Simulation summary

Calculations on InN (space group Fm-3m) (on the lattice of PrN) with DFT (PBE) yield a mean distance to the nearest neighbour of 2.535 Å and a mean distance from the In site to its 6 nearest neighbours of 2.535 Å. With DFT (PBEsol), we obtain for tetragonal zirconium dioxide (remark: doubtful) a mean distance to the nearest neighbour of 2.073 Å and a mean distance from the Zr site to its 4 nearest neighbours of 2.073 Å. With DFT (PBEsol), we obtain for hafnium mononitride (space group P6₃/mmc) (+3.6% uniaxial strain along [0001], other dimensions held) a mean distance to the nearest neighbour of 2.277 Å, a shortest distance from Hf to its first shell of neighbours of 2.277 Å and a longest distance from Hf to its first shell of neighbours of 2.277 Å. With DFT (PBEsol), we obtain for Pb₂SnNb₃O₉ (space group P4/mmm) (+4.5% shear strain between [001] and [100]) a mean distance to the nearest neighbour of 2.166 Å, a shortest distance from Nb to its first shell of neighbours of 2.007 Å and a longest distance from Nb to its first shell of neighbours of 2.028 Å. Calculations on willemite-II silicon nitride (+2.4% uniaxial strain along [001], other dimensions held) with DFT (PBE) yield a mean distance to the nearest neighbour of 1.767 Å, a shortest distance from Si to its first shell of neighbours of 1.766 Å and a longest distance from Si to its first shell of neighbours of 1.771 Å. With DFT (PBE), we obtain for rutile stannic oxide (space group P4₂/mnm) (+0.75% shear strain between [100] and [001]) a mean distance to the nearest neighbour of 2.087 Å, a shortest distance from Sn to its first shell of neighbours of 2.087 Å and a longest distance from Sn to its first shell of neighbours of 2.094 Å. With DFT (PBE), we obtain for YGaAlN₃ (space group Imm2) (on the lattice of YScAlN3) a mean distance to the nearest neighbour of 2.128 Å and a mean distance from the Ga site to its 6 nearest neighbours of 2.281 Å. Calculations on Mo₆C₅ (space group C2/m) (+1.6% biaxial strain in the (001) plane, other dimensions held) with DFT (PBE) yield a mean distance to the nearest neighbour of 2.069 Å, a shortest distance from C to its first shell of neighbours of 1.974 Å and a longest distance from C to its first shell of neighbours of 2.283 Å. Calculations on HfZrGe₂O₈ (space group Cm) (on the lattice of HfZrTi2O8) with DFT (PBE) yield a mean distance to the nearest neighbour of 1.964 Å and a mean distance from the Ge site to its 6 nearest neighbours of 1.972 Å. Calculations on ordered AlP₀.₇₅Sb₀.₂₅ (space group Cm) (+1.2% shear strain between [010] and [001]) with DFT (r2SCAN) yield a mean distance to the nearest neighbour of 2.399 Å, a shortest distance from Sb to its first shell of neighbours of 2.577 Å and a longest distance from Sb to its first shell of neighbours of 2.630 Å. Calculations on a sheet of TiPTe3 with DFT (PBEsol) yield a mean distance to the nearest neighbour of 2.509 Å, a height between the outermost atoms of 3.521 Å, a lattice constant a of 6.740 Å and a mean distance from the Te site to its first shell of neighbours of 2.513 Å. Calculations on a two-dimensional structure of VW₂S₃Se₃ with DFT (PBEsol) yield a mean distance to the nearest neighbour of 2.404 Å, a height between the outermost atoms of 3.423 Å, a lattice constant a of 3.208 Å, a lattice constant b of 16.70 Å and a mean distance from the V site to its 6 nearest neighbours of 2.406 Å. Calculations on NaH₄N₃C₃O₄ (space group P1̄) (+2% uniaxial strain along [001], other dimensions held) with PBE+D3(BJ) yield a mean distance to the nearest neighbour of 1.226 Å, a shortest distance from O to its first shell of neighbours of 0.988 Å and a longest distance from O to its first shell of neighbours of 1.261 Å. Calculations on Pb₂GeSe₃ (space group P3̄m1) (+1.2% shear strain between [0001] and [1-100]) with DFT (PBEsol) yield a mean distance to the nearest neighbour of 2.921 Å, a shortest distance from Pb to its first shell of neighbours of 3.018 Å and a longest distance from Pb to its first shell of neighbours of 3.055 Å. Calculations on CoRu₃Si₈ (space group Pmmm) (on the lattice of CoNi3Si8) with DFT (PBEsol) yield a mean distance to the nearest neighbour of 2.272 Å and a mean distance from the Ru site to its 8 nearest neighbours of 2.356 Å. With DFT (LDA), we obtain for TiWO₅ (space group I4mm) (remark: doubtful) a mean distance to the nearest neighbour of 1.840 Å.